At the SevenNet-l3i5 (machine-learned potential) level, tetragonal La3Zn2Al [P4/mmm] shows a frequency of the lowest Γ-point optical mode (negative values denote imaginary frequencies) of 55.35 cm^-1.